DFT results

- Sc3Se (Cmcm): vdW-DF3-opt2 average DOS within approximately ±0.2 eV of the Fermi level 1.066 states/eV per atom
- dysprosium monosulfide (DyS) (No. 225), (110)-oriented surface, film 3.9 angstroms in thickness: r2SCAN (remark: not the ground state) average DOS within approximately ±0.2 eV of the Fermi level 2.364 states/eV per atom, spin polarization near E$_F$ -73.09 %, highest spin moment of any atom 4.301 μB
- Ta4VMn5 (P4/mmm): HSE06 average DOS within approximately ±0.2 eV of the Fermi level 0.182 states/eV per atom
- Y$_6$SbTe$_3$S$_2$ (No. 12), (010)-oriented surface, film 6.2 angstroms in thickness: r²SCAN+rVV10 average DOS within approximately ±0.2 eV of the Fermi level 0.630 states/eV per atom
- MgLaY, (100)-oriented film, thickness ≈ 8 Å, In substituted for the outermost Mg: rVV10 average DOS within approximately ±0.2 eV of the Fermi level 1.795 states/eV per atom
- LaCuZnGa2 (I-4m2), (100) surface, 6.4 Å film: HSE06 (remark: doubtful) average DOS within approximately ±0.2 eV of the Fermi level 0.500 states/eV per atom
- Sc$_5$BiSe$_4$ (No. 71), (001)-oriented surface, film 9.7 angstroms in thickness: HSEsol average DOS within approximately ±0.2 eV of the Fermi level 0.439 states/eV per atom
- Ti$_2$NbCo$_3$ (No. 74), (001)-oriented surface, film 5.9 angstroms in thickness: r2SCAN average DOS within approximately ±0.2 eV of the Fermi level 0.946 states/eV per atom
- HfCo$_6$Zn$_5$ (No. 65), (010)-oriented surface, film 18.2 angstroms in thickness: BEEF-vdW average DOS within approximately ±0.2 eV of the Fermi level 0.994 states/eV per atom
- Co$_4$PtNi$_3$ (No. 160), (11$\bar{2}$0)-oriented surface, film 3.8 angstroms in thickness: r2SCAN (remark: doubtful) average DOS within approximately ±0.2 eV of the Fermi level 0.817 states/eV per atom, spin polarization near E$_F$ -64.99 %
- MoCu$_5$ (No. 123), (110)-oriented surface, film 3.6 angstroms in thickness: PBEsol average DOS within approximately ±0.2 eV of the Fermi level 0.588 states/eV per atom
- Ti$_2$NiAs (No. 11), (001)-oriented surface, film 13.1 angstroms in thickness: PBEsol average DOS within approximately ±0.2 eV of the Fermi level 1.073 states/eV per atom
- Ni3Sn-type UPt$_3$, (0001)-oriented surface, film 5.0 angstroms in thickness: PBEsol+SOC (remark: doubtful) average DOS within approximately ±0.2 eV of the Fermi level 1.813 states/eV per atom, highest spin moment of any atom 1.090 μB, magnitude of the largest atomic orbital magnetic moment 1.353 μB
- TiAu$_2$ (No. 139), (101)-oriented surface, film 12.7 angstroms in thickness: HISS average DOS within approximately ±0.2 eV of the Fermi level 0.315 states/eV per atom, spin polarization near E$_F$ 12.84 %, highest spin moment of any atom 1.221 μB
- PtGaSi (No. 129): LDA average DOS within approximately ±0.2 eV of the Fermi level 0.335 states/eV per atom
- LaIrGe$_2$ (No. 63), (001)-oriented surface, film 8.7 angstroms in thickness: HSE06 average DOS within approximately ±0.2 eV of the Fermi level 0.468 states/eV per atom
- Ag$_3$InGa$_3$ (No. 194), (0001)-oriented surface, film 4.7 angstroms in thickness: SG4 (remark: doubtful) average DOS within approximately ±0.2 eV of the Fermi level 0.369 states/eV per atom
- Mo$_2$Al (No. 164), (10$\bar{1}$1)-oriented surface, film 8.8 angstroms in thickness: HSE06 average DOS within approximately ±0.2 eV of the Fermi level 0.490 states/eV per atom
- Ta2CN (Cmc21), (110) surface, 12.4 Å film: r2SCAN average DOS within approximately ±0.2 eV of the Fermi level 0.432 states/eV per atom
- Ni2CuAl (I4/mmm): mBEEF average DOS within approximately ±0.2 eV of the Fermi level 0.314 states/eV per atom, avg. Fermi velocity v$_F$ 6.958 10⁵ m/s
- TiNbMoCo (No. 44): OFR2 average DOS within approximately ±0.2 eV of the Fermi level 1.113 states/eV per atom, avg. Fermi velocity v$_F$ 2.889 10⁵ m/s
- W$_2$IrRh (No. 123): PBEsol average DOS within approximately ±0.2 eV of the Fermi level 0.451 states/eV per atom, avg. Fermi velocity v$_F$ 7.267 10⁵ m/s, Hill-averaged shear modulus G$_H$ 188.5 GPa, isotropic Young's modulus in the Voigt–Reuss–Hill (VRH) scheme 477.8 GPa, elastic stiffness constant C$_{11}$ 695.6 GPa, elastic stiffness constant C$_{12}$ 103.2 GPa
- W$_2$RuNi, (100)-oriented film, thickness ≈ 8 Å, indexed as {110} in the underlying tetragonal cell: PBEsol average DOS within approximately ±0.2 eV of the Fermi level 0.822 states/eV per atom
- CdSb$_2$ (No. 164), (0001)-oriented surface, film 21.9 angstroms in thickness: HSE06 average DOS within approximately ±0.2 eV of the Fermi level 0.480 states/eV per atom